{"formula": "Ta2MnFe3", "sg": "P63/mmc, No. 194", "xc": "DFT (r2SCAN)", "main component V_zz of the EFG tensor at Ta [×10²¹ V/m²]": 3.59, "EFG asymmetry parameter η at the Ta site": 0.00, "unsigned quadrupole coupling constant (QCC) of Ta [MHz]": 275, "highest ν_NQR(Ta) [MHz]": 58.9, "main component V_zz of the EFG tensor at Mn [×10²¹ V/m²]": -1.31, "EFG asymmetry parameter η at the Mn site": 0.00}
{"formula": "Ca3AuSn3Bi2", "sg": "P-62m, No. 189", "xc": "r²SCAN+rVV10", "main component V_zz of the EFG tensor at Ca [×10²¹ V/m²]": -0.26, "EFG asymmetry parameter η at the Ca site": 0.64, "unsigned quadrupole coupling constant (QCC) of Ca [MHz]": 0.258, "highest ν_NQR(Ca) [MHz]": 0.053, "main component V_zz of the EFG tensor at Sn [×10²¹ V/m²]": 9.73, "EFG asymmetry parameter η at the Sn site": 0.86}
{"formula": "ZrTiPdAg", "sg": "P4mm, No. 99", "xc": "DFT (r2SCAN)", "main component V_zz of the EFG tensor at Ag [×10²¹ V/m²]": -6.57, "EFG asymmetry parameter η at the Ag site": 0.00}
{"formula": "Na5CoO4", "sg": "Pbca, No. 61", "xc": "r²SCAN+U", "main component V_zz of the EFG tensor at Co [×10²¹ V/m²]": 17.4, "EFG asymmetry parameter η at the Co site": 0.27, "unsigned quadrupole coupling constant (QCC) of Co [MHz]": 177, "highest ν_NQR(Co) [MHz]": 37.6}